Computed values

[a mean-field microkinetic model on optB88-vdW//rev-vdW-DF2 (worse than guessing on published processes)] ABC-type thermal Ru ALD on Ru(0001) (A = Ru(C₆H₆)(chd), B = O₂, C = H₂), doses: 10 Pa for 2 s then 100 Pa for 10 s then 100 Pa for 10 s, with 5 s purges, chd: 1,3-cyclohexadiene (remark: this model missed its lab check; depends on steps whose barriers are unknown; the model has no sink for the precursor's carbon, so any that stays limits growth; no sign that the precursor is stable): upper edge of the ALD window within the scanned range of 50 to 400 °C = 400 °C
[a mean-field microkinetic model on optB88-vdW//rev-vdW-DF2 (worse than guessing on published processes)] thermal Rh ALD (precursor: Rh(COD)Cp, reactant: O₃, substrate: Rh(111)), doses: 10 Pa for 2 s then 100 Pa for 10 s, with 5 s purges, cod: 1,5-cyclooctadiene (remark: this model missed its lab check; the model has no sink for the precursor's carbon, so any that stays limits growth; no sign that the precursor is stable): upper edge of the ALD window within the scanned range of 50 to 400 °C = 400 °C
[a mean-field microkinetic model on rev-vdW-DF2 (worse than guessing on published processes)] thermal ALD of Ir on Ir(111) from Ir(C2H4)2Cp, then O3, doses: 10 Pa for 2 s then 100 Pa for 10 s, with 5 s purges (remark: this model missed its lab check; the model has no sink for the precursor's carbon, so any that stays limits growth; no sign that the precursor is stable; saturation is unsure, as dense layers rebuild the surface; rests on which adsorbates are assumed to crowd each other; the precursor may go on decomposing, so the real window may end far lower; the film may be impure): upper edge of the ALD window within the scanned range of 50 to 400 °C = 400 °C
[a mean-field microkinetic model on optB88-vdW//rev-vdW-DF2 (worse than guessing on published processes)] AB-type thermal ALD of Mo on Mo(321) (A = Mo(CH2CHCH2)Cp(CO)2, B = O₃), doses: 10 Pa for 2 s then 100 Pa for 10 s, with 5 s purges (remark: this model missed its lab check; every site acts as a step edge in the model; the precursor already loosens a ligand as it lands; the model has no sink for the precursor's carbon, so any that stays limits growth; no sign that the precursor is stable; saturation is unsure, as dense layers rebuild the surface): upper edge of the ALD window within the scanned range of 50 to 400 °C = 400 °C